Crystal & Symmetry & System & Method & Remark & Formation energy relative to the most stable F site in the extreme Al-rich limit, where a native defect has zero formation energy [eV] & Formation energy relative to the most stable F site in the extreme Sc-rich limit, where a native defect has zero formation energy [eV] & Defect formation energy relative to the lowest-energy F site, with chemical potentials halfway between their extremes [eV] \\
\hline
cubic Al3Sc (scandium trialuminide) & Pm-3m & Sc monovacancy paired with the F interstitial & DFT-PBEsol & not checked against measurements & 0.00 & 1.96 & 0.37 \\